r²SCAN+U run on orthorhombic MoCd₂LiF₈ (Cmmm) finished: depth of the opposite-spin VBM below the overall VBM = 2.31 eV, absolute difference between majority- and minority-spin CBM energies = 0.15 eV
r²SCAN+U run on cubic PuPbBa₂O₆ (Fm3̄m) finished: depth of the opposite-spin VBM below the overall VBM = 1.23 eV, absolute difference between majority- and minority-spin CBM energies = 0.67 eV
r²SCAN run on monoclinic TiEuO₃Cl (C2/m) finished: depth of the opposite-spin VBM below the overall VBM = 0.50 eV, absolute difference between majority- and minority-spin CBM energies = 2.90 eV
r²SCAN+U run on CaCr2O(PO4)2 (Pnma) finished: depth of the opposite-spin VBM below the overall VBM = 1.55 eV, absolute difference between majority- and minority-spin CBM energies = 0.84 eV